{"compound": "Ag3ScGeO5", "space_group": "Cc", "method": "r2SCAN", "formation energy [eV/atom]": -1.57}
{"compound": "triclinic CdGaAsO", "space_group": "P1", "system": "no spin", "method": "r²SCAN+rVV10", "formation energy [eV/atom]": -0.94}
{"compound": "monoclinic NaNi4O8", "space_group": "C2/m", "method": "r2SCAN", "formation energy [eV/atom]": -1.11}
{"compound": "monoclinic Pd5As3", "space_group": "C2", "method": "r²SCAN+rVV10", "formation energy [eV/atom]": -0.31}
{"compound": "orthorhombic CsRbRuO4", "space_group": "Pnma", "method": "r2SCAN", "formation energy [eV/atom]": -1.50}
{"compound": "Y2SnBi", "space_group": "Cmcm", "method": "r2SCAN", "formation energy [eV/atom]": -0.97}
{"compound": "monoclinic BaGa2BiAs", "space_group": "P21/m", "method": "r²SCAN+rVV10", "formation energy [eV/atom]": -0.59}
{"compound": "orthorhombic Ca4AuSb3", "space_group": "P212121", "method": "r2SCAN", "formation energy [eV/atom]": -1.07}
{"compound": "monoclinic LaY2GaO6", "space_group": "Cm", "method": "r2SCAN", "formation energy [eV/atom]": -3.39}
{"compound": "orthorhombic Li3PdTe2", "space_group": "Immm", "method": "r2SCAN", "formation energy [eV/atom]": -0.79}
{"compound": "Bi2CuInO6", "space_group": "P-1", "method": "HSE06+D3", "formation energy [eV/atom]": -1.04}
{"compound": "cubic Co3Ni", "space_group": "Pm-3m", "method": "r2SCAN", "formation energy [eV/atom]": -0.01}